Computed values

PBEsol on r2SCAN+rVV10 geometries gives a perovskite (SrTiO3)_8 cell with 1 O missing and Er occupying 2 of the Ti positions (lowest-energy configuration found, zero stress, space group P1, pseudocubic axes with a ≤ b ≤ c) (remark: not checked against measurements) a mean Z*_aa(Sr) of 2.47 e, a mean Born charge of strontium in the b direction of 2.56 e, a mean cc component of the Born effective charge tensor of Sr of 2.57 e, a mean Z*_aa(Ti) of 5.59 e, a mean Born charge of titanium in the b direction of 5.79 e and a mean cc component of the Born effective charge tensor of Ti of 4.94 e.
PBEsol on r2SCAN+rVV10 geometries predicts that (Sc, Nb) co-doped SrZrO3 perovskite (1 Sc and 1 Nb on Zr sites per 8 f.u.) (lowest-energy configuration found, zero stress, space group P-1, pseudocubic axes with a ≤ b ≤ c) (remark: not checked against measurements) has a mean Z*_aa(Sr) of 2.47 e, a mean Born charge of strontium in the b direction of 2.51 e, a mean cc component of the Born effective charge tensor of Sr of 2.52 e, a mean Z*_aa(Zr) of 5.95 e, a mean Born charge of zirconium in the b direction of 5.99 e and a mean cc component of the Born effective charge tensor of Zr of 5.97 e.